Na2Cu2ThSe4 (space group C2/m) by DFT-r2SCAN -> barycentre of the filled part of the Se 4p band referenced to the valence band edge E_v -3.11 eV
ordered Sr0.5Ca0.5Sn (space group P4/mmm) by DFT-r2SCAN -> average volume per atom 29.9 Å³ per atom
Lu2Au2In (space group P4/mbm) by DFT-r2SCAN -> plasma energy ħω_p 4.35 eV, square root of the mean-square Fermi velocity 5.80 ×10⁵ m/s, figure of merit ρ_0λ 16.4 ×10⁻¹⁶ Ω m², smallest principal plasma frequency 3.24 eV, ω_p,max 5.98 eV, ρλ product along the best axis 8.88 ×10⁻¹⁶ Ω m²
KNF6 (space group R-3m) by DFT-r2SCAN -> conduction-band effective mass 1.60 m0